{"formula": "TiMoCN", "sg": "P4mm", "xc": "LDA", "DOS near E_F (about ±0.2 eV) [states/eV per atom]": 0.550}
{"formula": "ScZrCu6", "sg": "P4/mmm", "xc": "PBEsol", "DOS near E_F (about ±0.2 eV) [states/eV per atom]": 0.883}
{"formula": "PdTe5", "sg": "Cmmm", "case": "at 1.5 GPa", "xc": "HSE06", "remark": "doubtful", "DOS near E_F (about ±0.2 eV) [states/eV per atom]": 0.278}
{"formula": "Ti2RhAl3", "sg": "P3m1", "xc": "vdW-DF-C09", "DOS near E_F (about ±0.2 eV) [states/eV per atom]": 0.596}
{"formula": "TaMo4", "sg": "I4/m", "case": "+2.4% biaxial strain in the (001) plane", "xc": "r2SCAN+SOC", "DOS near E_F (about ±0.2 eV) [states/eV per atom]": 0.470, "E(ε) − E(0) [meV/atom]": 28.31, "mean biaxial stress (tension positive) [GPa]": 11.34}
{"formula": "SrPtZn", "sg": "P4/nmm", "xc": "optB88-vdW", "DOS near E_F (about ±0.2 eV) [states/eV per atom]": 0.320}
{"formula": "TaZrN2", "sg": "Pmc2_1", "xc": "r2SCAN+rVV10", "DOS near E_F (about ±0.2 eV) [states/eV per atom]": 0.293}
{"formula": "MnP", "sg": "Cmcm", "xc": "PBEsol", "DOS near E_F (about ±0.2 eV) [states/eV per atom]": 0.743, "mean carrier speed at the Fermi energy [10⁵ m/s]": 1.963}
{"formula": "LaPt3Al2", "sg": "P6/mmm", "case": "+6.75% shear strain between [0001] and [11-20]", "xc": "SG4", "DOS near E_F (about ±0.2 eV) [states/eV per atom]": 0.327, "E(ε) − E(0) [meV/atom]": 18.46, "shearing stress [GPa]": 4.917}
{"formula": "W4Pt", "sg": "R-3m", "case": "on the lattice of V4Pt", "xc": "PBEsol", "DOS near E_F (about ±0.2 eV) [states/eV per atom]": 0.751, "Drude ħω_p (rms average over x, y and z) [eV]": 6.121, "intraband plasma frequency ω_p (E ∥ ab) [eV]": 5.610, "ρ × λ (directional average) [10⁻¹⁶ Ω m²]": 7.066, "resistivity–mean free path product in the basal plane [10⁻¹⁶ Ω m²]": 8.172, "(ρλ)_c [10⁻¹⁶ Ω m²]": 5.561}
{"formula": "ZrCoNiSi2", "sg": "I-4m2", "case": "+2% uniaxial strain along [001]", "xc": "HSE06", "DOS near E_F (about ±0.2 eV) [states/eV per atom]": 0.242, "spin polarization near E_F [%]": 15.62, "largest single-site spin moment (m_max) [Bohr magnetons]": 1.532, "E(ε) − E(0) [meV/atom]": 3.572, "stress along the uniaxial loading direction (positive for tension) [GPa]": 4.232}
{"formula": "LaPdGeO", "sg": "P4/nmm", "xc": "AM05", "DOS near E_F (about ±0.2 eV) [states/eV per atom]": 0.306}
{"formula": "Co3NiMn4", "sg": "Im-3m", "xc": "HSEsol", "DOS near E_F (about ±0.2 eV) [states/eV per atom]": 0.544, "spin polarization near E_F [%]": -68.31, "largest single-site spin moment (m_max) [Bohr magnetons]": 3.664}
{"formula": "CuAl6Si2", "sg": "P-62m", "xc": "PBEsol", "DOS near E_F (about ±0.2 eV) [states/eV per atom]": 0.356}
{"formula": "NbRuNiAl", "sg": "F-43m", "xc": "rMS-RPBEl", "DOS near E_F (about ±0.2 eV) [states/eV per atom]": 0.946, "mean carrier speed at the Fermi energy [10⁵ m/s]": 2.937}
{"formula": "ScAg2Si2", "sg": "I4/mmm", "case": "on the lattice of EuAg2Si2", "xc": "PBEsol", "DOS near E_F (about ±0.2 eV) [states/eV per atom]": 0.294}
{"formula": "Ti2InN MAX phase", "xc": "SG4", "DOS near E_F (about ±0.2 eV) [states/eV per atom]": 0.554}
{"formula": "InGa2Se2", "sg": "Cm", "case": "on the lattice of InGa2Te2", "xc": "SG4", "DOS near E_F (about ±0.2 eV) [states/eV per atom]": 0.308}
{"formula": "IrRhZn4Si2", "sg": "P-6m2", "xc": "HSEsol", "DOS near E_F (about ±0.2 eV) [states/eV per atom]": 0.151}
{"formula": "SrCuGa2Sn", "sg": "Imm2", "case": "on the lattice of SrAuGa2Sn", "xc": "BLYP", "DOS near E_F (about ±0.2 eV) [states/eV per atom]": 0.391}
{"formula": "MoRu", "sg": "Pm-3m", "xc": "revTPSS", "DOS near E_F (about ±0.2 eV) [states/eV per atom]": 1.776, "mean carrier speed at the Fermi energy [10⁵ m/s]": 3.735, "spin polarization near E_F [%]": 23.19, "largest single-site spin moment (m_max) [Bohr magnetons]": 0.393}
{"formula": "Mo2Si3C5", "sg": "R3m", "case": "+2% biaxial strain in the (0001) plane, other dimensions held", "xc": "PBEsol", "DOS near E_F (about ±0.2 eV) [states/eV per atom]": 0.363, "E(ε) − E(0) [meV/atom]": 13.99, "mean biaxial stress (tension positive) [GPa]": 9.539}
{"formula": "Nb5In", "sg": "P4/mmm", "case": "+1.2% biaxial strain in the (001) plane", "xc": "AM05", "DOS near E_F (about ±0.2 eV) [states/eV per atom]": 0.754, "E(ε) − E(0) [meV/atom]": 3.815, "mean biaxial stress (tension positive) [GPa]": 3.157}
{"formula": "CaZr2Ag2", "sg": "I4/mmm", "case": "on the lattice of CaZr2Pt2", "xc": "HISS", "DOS near E_F (about ±0.2 eV) [states/eV per atom]": 1.076}
{"formula": "ZrGe", "sg": "Cmcm", "case": "+3% biaxial strain in the (001) plane", "xc": "r2SCAN", "DOS near E_F (about ±0.2 eV) [states/eV per atom]": 0.344, "mean carrier speed at the Fermi energy [10⁵ m/s]": 4.338, "E(ε) − E(0) [meV/atom]": 23.22, "mean biaxial stress (tension positive) [GPa]": 6.314}
{"formula": "In3GaN3Sb", "sg": "Pm", "xc": "r2SCAN+SOC", "DOS near E_F (about ±0.2 eV) [states/eV per atom]": 0.178}
{"formula": "CaF2-type CoSi2", "case": "+2.25% shear strain between [110] and [001]", "xc": "r2SCAN+rVV10", "DOS near E_F (about ±0.2 eV) [states/eV per atom]": 0.325, "mean carrier speed at the Fermi energy [10⁵ m/s]": 7.755, "E(ε) − E(0) [meV/atom]": 2.081, "shearing stress [GPa]": 2.407}
{"formula": "Mn2FeGe", "sg": "P4/mmm", "xc": "LDA", "DOS near E_F (about ±0.2 eV) [states/eV per atom]": 0.805, "mean carrier speed at the Fermi energy [10⁵ m/s]": 2.204, "spin polarization near E_F [%]": 28.75, "largest single-site spin moment (m_max) [Bohr magnetons]": 1.855}
{"formula": "ZrV2S4Se2", "sg": "P-3m1", "case": "-2.25% biaxial strain in the (0001) plane", "xc": "r2SCAN+rVV10", "DOS near E_F (about ±0.2 eV) [states/eV per atom]": 0.327, "spin polarization near E_F [%]": 79.99, "largest single-site spin moment (m_max) [Bohr magnetons]": 1.224, "E(ε) − E(0) [meV/atom]": 9.972, "mean biaxial stress (tension positive) [GPa]": -3.736}
{"formula": "ScZnIn2", "sg": "P4/mmm", "xc": "PBEsol", "DOS near E_F (about ±0.2 eV) [states/eV per atom]": 0.329, "mean carrier speed at the Fermi energy [10⁵ m/s]": 7.730, "G_VRH [GPa]": 47.59, "E_Hill [GPa]": 118.2, "single-crystal elastic constant C11 [GPa]": 133.0, "single-crystal elastic constant C12 [GPa]": 47.48}
{"formula": "W2VSi2C5", "sg": "P3m1", "xc": "SCAN+rVV10", "DOS near E_F (about ±0.2 eV) [states/eV per atom]": 0.304}
{"formula": "LaCu4Pd", "sg": "F-43m", "case": "on the lattice of LaPt4Pd", "xc": "PBEsol", "DOS near E_F (about ±0.2 eV) [states/eV per atom]": 0.716, "Drude ħω_p (rms average over x, y and z) [eV]": 3.840, "ρ × λ (directional average) [10⁻¹⁶ Ω m²]": 13.42}